Computed values

formula; symmetry; system; functional; volume [Å³/atom]
orthorhombic MoC (molybdenum monocarbide); Cmcm; pressurized to 4 GPa; HSE12; 10.6